Computed values

* r-BN, +1.5% biaxial strain in the (0001) plane: rev-vdW-DF2 E_strained − E_unstrained 12.86 meV per atom, direction-averaged in-plane stress σip (positive for tension) 15.09 GPa
* hexagonal ZnTe (P6₃mc), -1.2% biaxial strain in the (10-10) plane: PET-MAD-S 1.6 (machine-learned potential) E_strained − E_unstrained 2.305 meV per atom, direction-averaged in-plane stress σip (positive for tension) -1.104 GPa
* rhombohedral Au₂CuSn (R3m), -1% biaxial strain in the (10-10) plane: DFT-r2SCAN (remark: doubtful) E_strained − E_unstrained 1.079 meV per atom
* trigonal BaMgAg₂V₂O₈ (P3̄), +2.25% uniaxial strain along [1-100], other dimensions held: DFT-r2SCAN E_strained − E_unstrained 3.268 meV per atom, uniaxial stress (tension positive) 3.340 GPa
* orthorhombic Zn₂PN₃ (Cmc2₁), +1% uniaxial strain along [100]: DFT-r2SCAN E_strained − E_unstrained 0.907 meV per atom, uniaxial stress (tension positive) 2.791 GPa
* YScIn2N4 (P4mm), +2% biaxial strain in the (001) plane: vdW-DF3-opt1 E_strained − E_unstrained 8.306 meV per atom, direction-averaged in-plane stress σip (positive for tension) 5.142 GPa
* Cs₂KCuF₆ double perovskite, -0.8% biaxial strain in the (111) plane: MACE-MPA-0 (machine-learned potential) E_strained − E_unstrained 0.413 meV per atom, direction-averaged in-plane stress σip (positive for tension) -0.443 GPa
* orthorhombic In₂O₃ (Pbcn), +1.5% biaxial strain in the (010) plane: PET-OMat-S (machine-learned potential) E_strained − E_unstrained 4.647 meV per atom, direction-averaged in-plane stress σip (positive for tension) 3.747 GPa
* bronze-phase TiO₂, +0.75% shear strain between [001] and [010]: rigid-ion Morse (force field) (remark: doubtful: it relaxed to a cell whose proportions differ from the given one's by over 8%) E_strained − E_unstrained 0.193 meV per atom, shearing stress 0.656 GPa
* monoclinic Sc₆AlGaSi₄ (C2/m), +0.8% biaxial strain in the (001) plane: PET-OMAD-S (machine-learned potential) E_strained − E_unstrained 1.630 meV per atom, direction-averaged in-plane stress σip (positive for tension) 1.771 GPa
* trigonal Al₆P₃AsSb₂ (P3m1), +1% uniaxial strain along [0001]: DFT-r2SCAN E_strained − E_unstrained 1.072 meV per atom, uniaxial stress (tension positive) 1.450 GPa
* Li2SnGeSe3S (Cm), +1.6% biaxial strain in the (100) plane: SevenNet-0 (machine-learned potential) E_strained − E_unstrained 1.782 meV per atom, direction-averaged in-plane stress σip (positive for tension) 0.733 GPa